At the DFT (PBE) level, KLaTi2O6 (P4/mmm, No. 123) (biaxially strained by -2.4% in the (001) plane) shows a relative change in the (001) interplanar spacing of 1.983 %. At the DFT (PBE) level, Ir5Sn7 (I4mm, No. 107) (biaxially strained by -3% in the (001) plane) shows a relative change in the (001) interplanar spacing of 2.390 %. According to DFT (PBEsol), W3MoO12 (P4mm) (+1% biaxial strain in the (001) plane) has a relative change in the (001) interplanar spacing of -0.806 %. At the DFT (PBE) level, Fe8Co7Ni (P4/mmm, No. 123) (biaxially strained by -1% in the (001) plane) shows a relative change in the (001) interplanar spacing of 1.469 %. According to DFT (PBEsol), EuGaAl3 (I-4m2, No. 119) (biaxially strained by -2% in the (001) plane) has a relative change in the (001) interplanar spacing of 1.679 %. According to DFT (PBEsol), Sn4SeTe3 (P4/mmm, No. 123) (biaxially strained by -3% in the (001) plane) has a relative change in the (001) interplanar spacing of 0.269 %. At the DFT (PBEsol) level, InGa4As2Sb3 (I-4m2, No. 119) (biaxially strained by +2.4% in the (001) plane) shows a relative change in the (001) interplanar spacing of -2.437 %. According to r2SCAN meta-GGA, CuInGeSe4 (I-4, No. 82) (biaxially strained by -1% in the (001) plane) has a relative change in the (001) interplanar spacing of 1.099 %.